Simulation summary

- Zn2SSe (P-4m2), +3% biaxial strain in the (001) plane: LAK average volume per atom 22.5 Å³/atom
- HfTiN2 (C2/m): DFT (r2SCAN) N(E) within ~0.2 eV of EF 0.386 states/eV per atom
- ordered In₀.₅Ga₀.₅Se (R3m, #160), [112̄0] axis strained uniaxially by +1.2%: DFT (LDA) theoretical band gap 0.15 eV
- ordered Ge₂.₅Sn₀.₅N₄ (Pm, #6): DFT-PBE (remark: doubtful) mh* (harmonic average over directions) 2.295 m₀
- ordered Si₀.₅Ge₀.₂₅Sn₀.₂₅ (P4̄m2, #115), [110] axis strained uniaxially by +1.6%: GFN1-xTB (tight binding) average volume per atom 25.1 Å³/atom
- TiHfS₂Se₂, isolated sheet, isotropic in-plane strain of -1.6%: DFT (r2SCAN) avg. NN distance rNN 2.492 Å, geometric thickness (center to center of the outermost atoms) 3.154 Å, smallest first-neighbour distance of titanium 2.436 Å, longest Ti–neighbour distance in the first coordination sphere 2.562 Å
- Ag₃Ni (P4/mmm, #123): DFT (LDA) (remark: doubtful) N(E) within ~0.2 eV of EF 0.525 states/eV per atom
- VCo2Al (Fm-3m): DFT (r2SCAN) (remark: without LO-TO splitting) highest phonon wavenumber at q = 0 (without LO–TO splitting) 364 cm^-1
- T2-MgAl2C2 (P-3m1), +1.2% biaxial strain in the (0001) plane: DFT-PBEsol theoretical band gap 1.61 eV
- Mo₄V (Fmmm, #69), [100] axis strained uniaxially by -4.5%: DFT-PBE a-axis lattice constant 2.991 Å, b-axis lattice constant 4.506 Å, unit-cell parameter c 22.20 Å, crystal density 9.652 g cm⁻³, avg. NN distance rNN 2.648 Å, smallest first-neighbour distance of molybdenum 2.611 Å
- WSTe (P-3m1), P-3m1 order with 15% unlike pairs: SevenNet-l3i5+D3(BJ) (machine-learned potential) average volume per atom 20.5 Å³/atom
- BiAgNi₃ (P6̄m2, #187): DFT (LDA) wavenumber of the lowest-lying optical phonon at the Brillouin zone centre (negative if imaginary) 22.83 cm^-1
- MoCrN₂ (P3m1, #156), fixed WMoN₂ cell: r2SCAN+rVV10 N(E) within ~0.2 eV of EF 0.279 states/eV per atom, spin polarization around the Fermi energy 17.84 %, highest spin moment of any atom 2.300 μB
- SnAgLi₂ (F4̄3m, #216), under 20 GPa pressure: TPSS N(E) within ~0.2 eV of EF 0.210 states/eV per atom, mean carrier speed at the Fermi energy 11.56 10⁵ m/s
- anatase-type SnO₂, -3% biaxial strain parallel to (100): PET-OMAD-S (machine-learned potential) strain energy 25.43 meV per atom, average of the two in-plane principal stresses (tension taken as positive) -10.43 GPa
- Mg₂BeO₃ (Imm2, #44): DFT-PBE crystal density 2.837 g cm⁻³, avg. NN distance rNN 1.782 Å, a-axis lattice constant 3.071 Å, b-axis lattice constant 9.236 Å, unit-cell parameter c 4.358 Å, mean distance between the magnesium site and the 4 closest atoms 1.973 Å